We ran PET-MAD-S 1.6 (machine-learned potential) on VCo3 (Pm-3m) (+3% biaxial strain in the (111) plane) and found that its strain energy is 29.51 meV atom⁻¹ and its average in-plane normal stress (+ tensile, − compressive) is 14.12 GPa.